1. bare W(110) surface, reaction C5H7N2* + H2 → IMe + H* at a full inhibitor layer of 1,3-dimethylimidazol-2-ylidene (bound by IMe → C5H7N2* + ½ H2; 3.4 per nm²), 1.48 nm² supercell: r2SCAN+rVV10 (remark: this method missed its lab check on layers' densities and losses) reaction energy (from the separated reactants to the adsorbed products) -0.36 eV, reaction energy (from the separated reactants to the separated products) 1.59 eV, desorption energy of the gaseous product 1.95 eV
2. non-crystalline HfO2 with 6.7 surface OH groups per square nanometer, tris(cyclopentadienyl)lanthanum adsorbed on a full inhibitor layer of (dimethylamino)trimethylsilane (bound by SiMe3(NMe2) + H* → SiC3H9* + C2H7N; 2.5 per nm²), less one molecule per cell,, 1.19 nm² supercell: r2SCAN+rVV10 (remark: not checked against measurements; one patch of a glass that a learned potential made) molecular adsorption energy (negative if bound) -1.28 eV
3. bare TiN(100) surface, reaction [C6H6N]* + GaMe3 → Me* + [C6H6N]GaMe2 (GaMe3 = trimethylgallium) at a full inhibitor layer of aniline (bound by aniline → C6H6N* + ½ H2; 4.5 per nm²), 1.78 nm² supercell: rev-vdW-DF2//r2SCAN+rVV10 (remark: not checked against measurements; a higher saddle may lie on the way; from a constrained structure, not a true saddle) transition-state energy (relative to the separated reactants) 2.21 eV, activation barrier (from the adsorbed state) 2.59 eV
4. Ru(0001) surface covered by a quarter monolayer of oxygen on hcp sites in a (2×2) pattern, reaction MoCl5 → MoCl4* + Cl* at a full inhibitor layer of aniline (bound by aniline → C6H6N* + ½ H2; 4.0 per nm²), less one molecule per cell,, 1.76 nm² supercell: optB88-vdW//r2SCAN+rVV10 (remark: not checked against measurements) transition-state energy (relative to the separated reactants) -2.40 eV, activation barrier (from the adsorbed state) 0.68 eV, shift of the transition-state energy by the inhibitor (inhibited less uninhibited surface, each at its best site) 1.09 eV, reaction energy (from the separated reactants to the adsorbed products) -2.42 eV